{"formula": "otherwise bare Si(001)-2×1", "case": "band of the bend of SiH bonded to three Si (2 modes per cell) at the reacting site before the step Cl* + H* → HCl(g) (at the two atoms of one dimer (Si-Cl and Si-H)), cell area 2.4 nm²", "xc": "GGA-PBEsol", "remark": "not checked against measurements", "IR band intensity per simulation cell (electric field along the surface normal) [km/mol]": 1.3}
{"formula": "amorphous In-Ga-Zn oxide (In:Ga:Zn = 4:2:3)", "case": "In atom (bonded to 6 O at 2.14 to 2.32 Å), defect-free, quenched sample 1", "xc": "r2SCAN meta-GGA", "remark": "such values missed their lab check, which had only other elements; a learned potential made the glass", "indium-115 quadrupolar coupling C_Q [MHz]": 186, "ηQ": 0.44}
{"formula": "rearranged model of amorphous Al2O3 with OH termination in which bromine replaces 5.4 OH groups per square nanometer", "case": "1.11 nm² surface cell", "xc": "r2SCAN+rVV10", "remark": "a rebuilt layer, which a real surface needn't reach; one patch of a glass that a learned potential made", "⟨q_Bader⟩, added Br, CN_Al = 1 [e]": -0.79, "mean bonded Br-Al interatomic distance, added Br attached to 1 Al [angstrom]": 2.288}
{"formula": "zinc blende Ga0.75Sc0.25N doped with 16.7% Al on the cation sites", "case": "zero pressure, one Ga28Sc12Al8N48 SQS", "xc": "DFT-LDA", "a-axis length [angstrom]": 4.524}
{"formula": "TiTaN2", "sg": "I41/amd", "case": "Al migration by the interstitial mechanism, an ordered alloy", "xc": "r2SCAN meta-GGA", "Bader charge on Al in the most stable configuration [e]": 2.44, "Al magnetic moment in the lowest-energy configuration [Bohr magnetons]": 0.0, "ground-state relaxation volume [Å3]": 20.0, "shortest Al-N distance in the lowest-energy state [angstrom]": 1.79, "shortest Al-Ti distance in the lowest-energy state [angstrom]": 2.32}
{"formula": "OH-terminated α-cristobalite SiO2(101) with 4.9 single Si-OH groups per nm²", "case": "band of the C-C stretch of CH bonded to two C and Hf (mixed with the skeletal bend at HfH bonded to five C, N and O; the lower in wavenumber of 2 such; one mode per cell) at the reacting site after the step O-Hf(C5H5)(NMe2)2* → O-HfH(C5H5)(NMe2)* + MeN=CH2 (earlier: HfCp(NMe2)3 binds at O-H and loses NMe2 as HNMe2), cell area 1.6 nm²", "xc": "GGA-PBEsol", "remark": "the product may have lower forms", "average length of the bonds undergoing the stretching vibration [angstrom]": 1.419}
{"formula": "surface reaction CH3N_ads → CH3_ads + N_ads on IrAl(110), Al/Ir termination", "xc": "rev-vdW-DF2", "remark": "not checked against measurements", "reaction energy at infinite separation of the adsorbed species [eV]": 0.64}
{"formula": "Gd-doped, O-deficient tetragonal Hf0.5Zr0.5O2 (P42/nmc) with Gd on 6.25% of cation sites and compensating vacancies on 1.56% of O sites", "case": "film constrained in plane to the (001) net of the polar phase, biaxially strained by +1%, own lowest-energy orientation, alloy modeled by one Hf15Zr15Gd2O63 SQS", "xc": "DFT-LDA", "remark": "not checked against measurements; the tetragonal cell is distorted, and is tetragonal only on average", "min(apc, bpc, cpc) [angstrom]": 5.028, "intermediate axis length of the pseudocubic unit cell [angstrom]": 5.065, "pseudocubic long-axis length [angstrom]": 5.265}
{"formula": "Mg at the Σ11 (113)[1-10] symmetric tilt grain boundary in fcc Ir", "case": "dopant on Ir site, 8.16 dopant atoms/nm²", "xc": "r2SCAN meta-GGA", "min. Mg-Mg interatomic distance, d_min [angstrom]": 2.72, "d_min(Mg-Ir) [angstrom]": 2.76, "net Bader charge of the Mg solute atom [e]": 1.62, "expansion normal to the boundary relative to the clean boundary [angstrom]": 0.06}
{"formula": "hydroxylated monoclinic HfO2(001) with 7.6 μ-OH per nm², after adsorbing 5.7 HCl/nm²", "case": "1.05 nm² surface cell", "xc": "HSE06//r2SCAN+rVV10", "remark": "a rebuilt layer, which a real surface needn't reach", "valence band edge of the slab, referenced to the vacuum level [eV]": -8.85, "conduction band minimum of the slab relative to vacuum [eV]": -3.72}
{"formula": "4H-SiC", "sg": "P63mc", "case": "Mg on Si's site next to a vacancy of C, on the hexagonal site of Si and the quasi-cubic site of C, net spin 1 μB at charge +1 and 0 μB at charge 0", "xc": "r2SCAN meta-GGA", "remark": "such values missed their lab check", "Franck–Condon shift dFC in charge state +1, from the geometry of charge state 0 [eV]": 0.22, "SHR in charge state +1, from the geometry of charge state 0": 3.3, "ħΩ (charge +1, +1/0 configuration coordinate) [meV]": 49, "Franck–Condon shift dFC in charge state 0, from the geometry of charge state +1 [eV]": 0.32, "SHR in charge state 0, from the geometry of charge state +1": 4.6, "ħΩ (charge 0, +1/0 configuration coordinate) [meV]": 59}
{"formula": "H interstitial in amorphous In-Zn-O (In:Zn = 1:1)", "case": "162-atom model no. 5, EF = E_CBM, chemical potential from ½H2", "xc": "HSE06 hybrid DFT", "remark": "a learned potential made the glass; not checked against measurements; the trap may ionise in a larger cell", "most-stable-site formation energy (charge -1, OH plus two adjacent trapped electrons) [eV]": 0.39}